Computed values

HSE06 with spin–orbit coupling run on AgGaSiO4 (space group I-4), holes finished: thermoelectric power at 300 K and a carrier density of 1e+18 cm⁻³ = 767 μV/K, thermoelectric power at 300 K and a carrier density of 1e+19 cm⁻³ = 569 μV/K, thermoelectric power at 300 K and a carrier density of 1e+20 cm⁻³ = 372 μV/K, thermoelectric power at 300 K and a carrier density of 1e+21 cm⁻³ = 187 μV/K
r²SCAN+rVV10 run on Sr₅Se₄S (space group I4/mmm, no. 139), temp. 600 K finished: κ_lat (a axis) = 5.2 W/mK, LTC along the b-axis = 5.2 W/mK, LTC along the c-axis = 3.8 W/mK